Compound & Functional & Remark & Binding energy of the free neutral atom to the sheet (positive if bound) [eV] \\
\hline
an adatom of W on free-standing monolayer WSe2 (2H) under 2% biaxial tension & rev-vdW-DF2 & the same atoms are lower as another defect; not checked against measurements & 3.11 \\
W adatom on free-standing monolayer 2H-WS2 & rev-vdW-DF2 & the same atoms are lower as another defect; not checked against measurements & 2.44 \\
intralayer C interstitial in free-standing monolayer InSe & rev-vdW-DF2 & the same atoms are lower as another defect; not checked against measurements & 3.33 \\
Cl adatom on free-standing monolayer 2H-MoTe2 & HSE06 hybrid DFT & not checked against measurements & 1.09 \\
interstitial Co inside the layer in free-standing monolayer 1T-SnS2 & rev-vdW-DF2 & the same atoms are lower as another defect; not checked against measurements & 3.78 \\
an adatom of Au on free-standing monolayer MoS2 (2H) under 4% biaxial tension & rev-vdW-DF2 & not checked against measurements & 0.94 \\
an adatom of Cu on free-standing monolayer phosphorene & rev-vdW-DF2 & not checked against measurements & 2.29 \\
an adatom of Mo on free-standing monolayer h-BN & r²SCAN+rVV10 & not checked against measurements & 0.25 \\